Computed values

InGaZnO4 in a low-density amorphous state at 5.24 g/cm³, O atom (bonded to 1 In and 2 Ga at 1.84 to 2.30 Å), defect-free, quenched sample 8 / LAK on r2SCAN geometries (remark: such values missed their lab check; a learned potential made the glass) / quadrupole coupling C_Q of ¹⁷O 4.58 MHz